scheelite-type lead tungsten oxide in I4<sub>1</sub>/a / DFT (r2SCAN) / formation enthalpy -2.1 eV atom⁻¹; vs lab value: formation enthalpy = -1121 kJ/mol (298 K)
Ta<sub>3</sub>Nb<sub>3</sub>AsP<sub>5</sub> in Cm / PET-OMat-S (machine-learned potential) / formation enthalpy -0.9 eV atom⁻¹
1T-PtSSe, freestanding sheet, 1-layer-thick film / DFT (LDA) (remark: doubtful: it includes the strain energy of another functional's geometry) / formation enthalpy -0.4 eV atom⁻¹
Pd<sub>6</sub>Ge<sub>2</sub>Si in P-62m / DFT (LDA) (remark: doubtful: it includes the strain energy of another functional's geometry) / formation enthalpy -0.6 eV atom⁻¹